Crystal & Space group & measured & Functional & Remark & Calculated E$_{gap}$ [eV] \\
\hline
Cu$_{6}$MgS$_{6}$ & R-3m, No. 166 & - & r2SCAN & - & 0.00 \\
BaPbI4 & C2/m & - & HSE06 & - & 3.36 \\
Si2BAs & R3m & - & r2SCAN & - & 0.35 \\
Ca2(O2)F2 & C2/m & - & HSE06 & - & 5.84 \\
Zr$_{2}$CoCuGe$_{2}$ & Pmc2$_{1}$, No. 26 & - & r2SCAN+rVV10 & - & 0.00 \\
SrAs$_{2}$O$_{6}$ & P6$_{3}$/mcm, No. 193 & - & HSE06 & - & 5.57 \\
SmGeO & R-3m, No. 166 & - & r2SCAN & 4f levels left out & 0.95 \\
Ca$_{2}$Zr$_{2}$O$_{5}$Cl$_{2}$ & I4/mmm, No. 139 & - & HSE06 & - & 5.59 \\
CsB$_{3}$O$_{5}$ & P2$_{1}$2$_{1}$2$_{1}$, No. 19 & optical gap = 7.42 eV (absorption edge) & HSE06 & - & 6.96 \\
AgZn$_{3}$GaSe$_{5}$ & P1, No. 1 & - & HSE06 & - & 2.01 \\
La$_{3}$Ru$_{2}$Ge$_{4}$ & C2/m, No. 12 & - & r2SCAN+rVV10 & - & 0.00 \\
SrCa7Hf12O32 & Cm & - & r2SCAN & - & 4.75 \\
LaSc$_{15}$Ta$_{16}$O$_{64}$ & C2, No. 5 & - & HSE06 & - & 5.79 \\
Pr$_{3}$Ru$_{2}$Ge$_{2}$ & Pbcm, No. 57 & - & r2SCAN & 4f levels left out & 0.00 \\
ScPtBi & F-43m & - & r2SCAN+rVV10 & - & 0.00 \\
AgTaS$_{3}$ & Cmcm, No. 63 & - & HSE06 & - & 0.39 \\
YF3 & P-3c1 & - & HSE06 & - & 10.09 \\
C$_{18}$F$_{16}$ & P-1, No. 2 & - & HSE06 & - & 3.53 \\
La$_{7}$Ga$_{16}$MoO$_{36}$ & Cm, No. 8 & - & HSE06 & - & 2.49 \\
ZnPSeS$_{2}$ & C2/m, No. 12 & - & HSE06 & - & 2.75 \\
YCrOSe$_{2}$ & C2/m, No. 12 & - & HSE06 & - & 0.37 \\
TaRe & Pm-3m, No. 221 & - & r2SCAN & - & 0.00 \\
CaSe2O6 & P21/c & - & HSE06 & - & 5.23 \\
NiPb & P6$_{3}$/mmc, No. 194 & - & r2SCAN & - & 0.00 \\